First-principles data

crystal	space group	case	theory	remark	formation energy [eV/atom]
Nb2NiRuSn2	#122	-	LDA	doubtful: it includes the strain energy of another functional's geometry	-0.3
Mg2ScSn	#123	-	PET-OMat-S (machine-learned potential)	-	-0.4
AlGaN6Y4	#12	-	PET-OMat-S (machine-learned potential)	-	-1.2
Ge7S5Se2	#166	-	r²SCAN	-	-0.1
Ir3RhTa2Ti2	#69	-	HSE06	-	-0.8
Sc4ZrTi3In4	C2/m	-	PET-OMat-S (machine-learned potential)	-	-0.2
C2CaN4Zn	#166	(1+1) SL	PET-OMat-S (machine-learned potential)	-	-0.5
Au3CsK2	#123	-	rSCAN	doubtful: it includes the strain energy of another functional's geometry	-0.3
AlCu2Ir	#10	-	r2SCAN-L	doubtful: it includes the strain energy of another functional's geometry	-0.3
AsGaIn3P3	#38	-	OFR2	-	-0.3
C3Hf2Mo2N	#47	-	PET-OMat-S (machine-learned potential)	-	-0.6
PPdY	#216	-	r²SCAN	-	-1.2
Se3TlY	#160	-	r2SCAN+D3(BJ)	-	-1.2
HfNbP2	#160	-	MACE-MPA-0 (machine-learned potential)	-	-1.0
Hf3As4	I-43d	-	LDA	doubtful: it includes the strain energy of another functional's geometry	-0.9
HgMg2S5Zn2	#160	-	vdW-DF3-opt2	doubtful: it includes the strain energy of another functional's geometry	-1.0
Br2Cl2In2Pb	#12	-	r2SCAN+rVV10	-	-1.1
SrIrSn	P4/nmm	-	BEEF-vdW	-	-0.5
AlCdLa2	#123	-	r²SCAN	-	-0.4
Li2PdF3Cl	Amm2	-	PBEsol	-	-1.9
ScNiCuAl	F-43m	-	r²SCAN	-	-0.5
Sr2Ag4Ga2SnSi	C2	-	PBEsol	doubtful: it relaxed to a cell whose proportions differ from the given one's by over 8%	-0.3
KNaCdSn	F-43m	-	HSE06	doubtful: it includes the strain energy of another functional's geometry	-0.1
BaCaGe4O10	P1	-	SevenNet-l3i5 (machine-learned potential)	-	-2.0
H2SZr	#160	-	AM05	-	-0.9
Ba5Bi2OSe	#123	-	PBEsol+D3(BJ)	doubtful: it includes the strain energy of another functional's geometry	-1.6
CdHg2SeTe2	#8	-	r²SCAN	-	-0.3
AgAl6In2Zn	#38	-	BEEF-vdW	-	0.1
Al3GaP3Sb	#25	-	PET-OMAD-S (machine-learned potential)	-	-0.4
Al2Ir	#71	-	HSE06	-	-0.9
GaKSi	#187	-	LDA	doubtful: it includes the strain energy of another functional's geometry	-0.1
W3Te4	P63/m	-	r²SCAN	-	0.3